Calculated properties

crystal & case & theory & remark & result \\
\hline
methylated a-SiO$_{2}$ representing SiOCH, with surface densities of 2.8 nm⁻² for Si-CH$_{3}$ and 1.4 nm⁻² for OH & reaction O-H* + Ru(EtCp)2 → O-Ru(EtCp)* + EtCpH (Ru(EtCp)2 = bis(ethylcyclopentadienyl)ruthenium) at a full inhibitor layer of hexamethyldisilazane (bound by SiMe3(NHSiMe3) + H* → SiC3H9* + SiC3H11N; 0.7 per nm²), 1.45 nm² cell, gas at 10 Pa & transition-state theory on r²SCAN+rVV10 & not checked against measurements; one patch of a glass that a learned potential made; the slab may have a lower form; with estimated vibrations & log10 of the first-order rate constant for desorption of the gaseous product in s⁻¹ at 250 °C 4.9; log10 of the reactive uptake coefficient at 250 °C -24.0 \\
amorphous Al$_{2}$O$_{3}$ surface bearing 7.2 OH groups per nm² & reaction O-H* + PH3 → O-PH2* + H2, 1.11 nm² cell, gas at 10 Pa & transition-state theory on optB88-vdW//r²SCAN+rVV10 & not checked against measurements; one patch of a glass that a learned potential made; other bonds change too; the slab has a lower form & log10 of the first-order rate constant for desorption of the gaseous product in s⁻¹ at 250 °C 12.6 \\
NH$_{2}$/NH-terminated amorphous Si$_{3}$N$_{4}$ (4.3 NH$_{2}$/nm², 4.3 NH/nm²) & reaction [C6H5S]* + MoCl5 → Cl* + [C6H5S]MoCl4 at a full inhibitor layer of benzenethiol (bound by PhSH + NH2* → C6H5S* + NH3; 3.4 per nm²), 1.16 nm² cell, gas at 10 Pa & transition-state theory on optB88-vdW//r²SCAN+rVV10 & not checked against measurements; its edge-sharing tetrahedra may be unusually reactive; one patch of a glass that a learned potential made; the slab has a lower form; with estimated vibrations & log10 of the first-order rate constant for desorption of the gaseous product in s⁻¹ at 400 °C 11.7 \\
amorphous Ta$_{2}$O$_{5}$ surface bearing 4.7 OH groups per nm² & reaction C4H12NOSi* + H* → C4H13NOSi at a full inhibitor layer of bis(dimethylamino)dimethylsilane (bound by SiMe2(NMe2)2 + H* → SiC4H12N* + C2H7N; 3.1 per nm²), 1.27 nm² cell & transition-state theory on r²SCAN+rVV10 & this method missed its lab check on layers' densities and losses; one patch of a glass that a learned potential made; the slab has a lower form & log10 of the first-order rate constant for desorption of the gaseous product in s⁻¹ at 250 °C 4.6 \\
clean TiN (100) facet & reaction [CHO2]* + Ru(tmm)(CO)3 → [CHO2]Ru(tmm)(CO)2* + CO (Ru(tmm)(CO)3 = tricarbonyl(trimethylenemethane)ruthenium) at a full inhibitor layer of HCOOH (bound by HCOOH → CHO2* + ½ H2; 5.6 per nm²), less one molecule per cell,, 1.78 nm² cell, gas at 10 Pa & transition-state theory on r²SCAN+rVV10 & not checked against measurements; with estimated vibrations & log10 of the first-order rate constant for desorption of the gaseous product in s⁻¹ at 250 °C 10.2; log10 of the reactive uptake coefficient at 250 °C -15.6 \\
amorphous HfO$_{2}$ surface bearing 6.7 OH groups per nm² & reaction O-H* + Hf(NMe2)4 → O-Hf(NMe2)3* + HNMe2 (Hf(NMe2)4 = tetrakis(dimethylamido)hafnium) at a full inhibitor layer of iodoethane (bound by EtI → C2H5* + I*; 1.7 per nm²), less one molecule per cell,, 1.19 nm² cell, gas at 10 Pa & transition-state theory on r²SCAN+rVV10 & not checked against measurements; one patch of a glass that a learned potential made; other bonds change too; with estimated vibrations & log10 of the first-order rate constant for desorption of the gaseous product in s⁻¹ at 250 °C 12.7; log10 of the reactive uptake coefficient at 250 °C -0.2 \\
amorphous TiO$_{2}$ surface bearing 4.1 OH groups per nm² & reaction Ru(tmm)(CO)3 → Ru(tmm)(CO)2* + CO (Ru(tmm)(CO)3 = tricarbonyl(trimethylenemethane)ruthenium) at a full inhibitor layer of acetic acid (bound by AcOH + OH* → C2H3O2* + H2O; 4.1 per nm²), 1.46 nm² cell, gas at 10 Pa & transition-state theory on ωB97M-V//r²SCAN+rVV10 & not checked against measurements; one patch of a glass that a learned potential made; with estimated vibrations & log10 of the first-order rate constant for desorption of the gaseous product in s⁻¹ at 250 °C 12.9 \\
bare Co(0001) slab & reaction C6H17N2Si* + H2O → SiMe2(NMe2)2 + OH* at a full inhibitor layer of bis(dimethylamino)dimethylsilane (bound by SiMe2(NMe2)2 → SiC6H17N2* + ½ H2; 0.7 per nm²), 1.47 nm² cell, gas at 10 Pa & transition-state theory on r²SCAN+rVV10 & this method missed its lab check on layers' densities and losses & log10 of the first-order rate constant for desorption of the gaseous product in s⁻¹ at 250 °C 7.2; log10 of the reactive uptake coefficient at 250 °C -8.5 \\
bare Mo(110) slab & reaction [C6H5N]H* + AlEt3 → [C6H5N]AlEt2* + C2H6 (AlEt3 = triethylaluminium) at a full inhibitor layer of aniline (bound by aniline → C6H6N* + ½ H2; 2.6 per nm²), 1.54 nm² cell, gas at 10 Pa & transition-state theory on r²SCAN+rVV10 & not checked against measurements; with estimated vibrations & log10 of the first-order rate constant for desorption of the gaseous product in s⁻¹ at 250 °C 12.1; log10 of the reactive uptake coefficient at 250 °C -6.5 \\
Si(110) surface with each topmost Si atom capped by one hydrogen atom & reaction Si-H* + SiH3Me → Si-SiH2Me* + H2 (SiH3Me = methylsilane), 1.25 nm² cell, gas at 10 Pa & transition-state theory on ωB97M-V//r²SCAN+rVV10 & not checked against measurements & log10 of the first-order rate constant for desorption of the gaseous product in s⁻¹ at 250 °C 11.6 \\
bare Cu(111) slab & reaction C6H6N* + NH3 → aniline + NH2* at a full inhibitor layer of aniline (bound by aniline → C6H6N* + ½ H2; 5.4 per nm²), 1.48 nm² cell, gas at 10 Pa & transition-state theory on r²SCAN+rVV10 & this method missed its lab check on layers' densities and losses; the reference surface relaxed to a lower form & log10 of the first-order rate constant for desorption of the gaseous product in s⁻¹ at 250 °C 12.0; log10 of the reactive uptake coefficient at 250 °C -9.2 \\
model native oxide of W: a-WO$_{3}$, 4.1 OH nm⁻² & reaction C3H9Si* + H2 → C3H10Si + H* at a full inhibitor layer of (dimethylamino)trimethylsilane (bound by SiMe3(NMe2) + H* → SiC3H9* + C2H7N; 2.7 per nm²), 1.46 nm² cell, gas at 10 Pa & transition-state theory on ωB97M-V//r²SCAN+rVV10 & r2SCAN+rVV10 missed its lab check on layers' densities and losses; one patch of a glass that a learned potential made & log10 of the first-order rate constant for desorption of the gaseous product in s⁻¹ at 250 °C 12.7 \\